Q: What does vdW-DF2 give for neutral interstitial magnesium in Cd1 In4 Mg1 O8 [R3m] (28-atom supercell, elemental reference states) (remark: doubtful: it includes the strain energy of another functional's geometry)?
A: The energy of formation is 0.63 eV.

Task: estimate the HSE06 hybrid DFT result for a neutral tin-site vacancy (site 2 of 3) in Ge1 Sn1 [P-1] (Ge-rich case, periodic cell with 24 atoms) (remark: doubtful: it includes the strain energy of another functional's geometry).
Answer: energy of formation 2.34 eV

Q: What does r2SCAN+rVV10 give for neutral antisite platinum on the cobalt sublattice in Co4 Nb1 Pt1 [F-43m] (24-atom supercell, elemental reference states) (remark: doubtful: it includes the strain energy of another functional's geometry)?
A: The energy of formation is -0.03 eV.

Q: What does r2SCAN+rVV10 give for a neutral hydrogen interstitial defect in Cd8 S3 Se3 Te2 [Pm] (32-atom supercell, elemental reference states) (remark: doubtful: it includes the strain energy of another functional's geometry)?
A: The energy of formation is 1.73 eV.

Q: What does PET-OMAD-S (machine-learned potential) give for a neutral Pt vacancy in MgPt4Pd4 [I4/mmm] (27-atom cell, from the pure elements)?
A: The energy of formation is 1.60 eV.

Q: What does r2SCAN-L give for neutral antisite aluminum on the titanium sublattice (site 2 of 3) in Al5 Co1 Ta1 Ti3 [P4mm] (40-atom supercell, elemental reference states) (remark: doubtful: it includes the strain energy of another functional's geometry)?
A: The energy of formation is 0.40 eV.

Task: estimate the r2SCAN+SOC result for a neutral copper-site vacancy in Cu1 Ni4 Zr1 [F-43m] (24-atom supercell, elemental reference states).
Answer: energy of formation 1.71 eV

Q: What does DFT (PBEsol) give for a neutral zinc-site vacancy in As2 Cu1 Lu1 Zn1 [P3m1] (30-atom supercell, elemental reference states)?
A: The energy of formation is 0.61 eV.

Q: What does DFT-LDA give for a neutral silicon-site vacancy (site 2 of 5) in Ge1 Si2 [P-4m2] (Si-rich case, periodic cell with 48 atoms) (remark: doubtful: it includes the strain energy of another functional's geometry)?
A: The energy of formation is 3.17 eV.

Q: What does HSE06 hybrid DFT give for a neutral aluminum-site vacancy (site 2 of 6) in Al6 Pt2 Ta1 Ti3 [Imm2] (24-atom supercell, elemental reference states) (remark: doubtful: it includes the strain energy of another functional's geometry)?
A: The energy of formation is 2.45 eV.

Task: estimate the HSE06 hybrid DFT result for neutral interstitial germanium in C2 Ge3 Sn1 [P3m1] (24-atom supercell, elemental reference states) (remark: doubtful: it includes the strain energy of another functional's geometry).
Answer: energy of formation 3.60 eV

Task: estimate the HSE06 hybrid DFT result for a neutral nitrogen-site vacancy (site 1 of 3) in Al2 In3 N5 [R-3m] (70-atom supercell, elemental reference states) (remark: doubtful: it includes the strain energy of another functional's geometry).
Answer: energy of formation 3.00 eV